PET-OMAD-S (machine-learned potential) run on Ca4SnPbO8 in P2/m, (100) plane strained biaxially by -1% finished: volume = 13.1 Å³ per atom
r2SCAN run on beta-quartz SiO2 finished: energy of formation = -3.05 eV per atom [lab value: SiO2 (α): formation enthalpy -910.7 kJ/mol (single crystal, 298.15 K, calorimetry)]